DFT results

Compound & System & Functional & Remark & θ$_{max}$(C–Sn–N) [degrees] \\
\hline
gaseous SnMe3(NHtBu)⁻ & doublet, anion of: (tert-butylamido)trimethyltin & ωB97X-D3(BJ) & the ion is at best metastable & 169 \\